Simulation summary

the gas-phase ligand exchange SiCl(CH3)3 + SiH2Cl2 → SiCl2(CH3)2 + SiH2ClCH3 | ωB97M-V//ωB97X-D3(BJ) (remark: not checked against measurements) | enthalpy of activation at 298 K (singlet pathway, from separated reactants) 226.3 kJ/mol
amorphous InGaZnO4 (cooled at 270 K/ps), O atom (bonded to 2 Ga and 1 Zn; 3.32 Å from the defect) at an O vacancy holding two H (charge +2; as one H on metal and a hydroxyl; the missing O was bonded to 2 In and 2 Ga; nearest metals Ga at 1.8 Å, In at 2.0 Å, Ga at 2.4 Å, In at 2.6 Å and In at 3.7 Å) | HSE06 on r²SCAN geometries (remark: such values missed their lab check; a learned potential made the glass) | oxygen-17 quadrupolar coupling C_Q 5.31 MHz
B2H6 adsorbed on TiN(111), with a full layer of O in the places of the next N, and H on one O in three, coverage 1.08 per nm², intact | r²SCAN+rVV10 (remark: an idealized termination) | sum of the net atomic Bader charges over the adsorbate -0.01 e | ΔWF on adsorption 0.17 eV
wurtzite CdSe, Clᵢ | HSE06 (remark: a lower state may be missing; a further charge may be stable; this method missed its lab check) | lowest stable charge state -1 e
HCl adsorbed on a free monolayer of WS2, coverage 0.72 per nm², intact | HSE06-D3//r²SCAN+rVV10 (remark: not checked against measurements) | adsorption energy (negative if bound) -0.24 eV
HfO2 (Pca21), Al on Hf's site, charge +1, spin 1, about C1 symmetry | PBEsol on HSE06 geometries (remark: a lower, rearranged state exists; the electron may be partly the host's own) | total aluminum spin population -0.01 electrons | total hafnium spin population -0.05 electrons | total oxygen spin population 2.06 electrons
FeCl⁺ formation from gas-phase FeCl₂ (e⁻ + FeCl₂ → FeCl⁺ + Cl + 2e⁻) | B2GP-PLYP-D3(BJ)//ωB97X-D3(BJ) (remark: not checked against measurements) | E_th (thermochemical, 0 K) 12.60 eV
gaseous NbBr3, name: niobium tribromide | ωB97M-V//ωB97X-D3(BJ) | ground-state spin multiplicity (2S + 1) 3
SiHI2 adsorbed on Si-terminated tetragonal MoSi2(112) | optB88-vdW//rev-vdW-DF2 (remark: the same calculation in rev-vdW-DF2 missed its lab check; some starts fell apart, so it may be short-lived) | formation energy E_f with respect to gaseous HI, SiH₄ and H₂ -2.77 eV
alpha-GaN, Pt(Ga), neutral defect with 3 unpaired electrons, concentration 1 × 10²⁰ cm⁻³ | PBEsol (partly with r²SCAN force constants) + T-matrix and Boltzmann transport (remark: the same calculation in r2SCAN missed its lab check; leaves out scattering by the defect's spin or reorientation) | in-plane (⊥ c) lattice thermal conductivity at 300 K 89.1 W/mK | κ_L ∥ c at 300 K 88.7 W/mK
SiFBr₂⁺ formation from gas-phase SiFClBr₂ (e⁻ + SiFClBr₂ → SiFBr₂⁺ + Cl + 2e⁻) | CCSD(T)//ωB97X-D3(BJ) (remark: not checked against measurements) | E_th (thermochemical, 0 K) 12.58 eV
gas-phase dissociative electron attachment e⁻ + Ge(CH2tBu)Cl3 → Ge(CH2tBu)Cl2 + Cl⁻ | PBE0-D3(BJ)//ωB97X-D3(BJ) (remark: not checked against measurements) | E_th (thermochemical, 0 K) 0.38 eV